r²SCAN run on Ti₂N₂S (space group No. 164) finished: elastic tensor component C33 = 298.6 GPa, elastic tensor component C44 = 105.3 GPa, Poisson's ratio (Hill) = 0.293, vL (polycrystal) = 8.332 km s⁻¹, S-wave velocity of the polycrystalline material = 4.505 km s⁻¹, Debye temperature ΘD from the average sound velocity = 651.9 K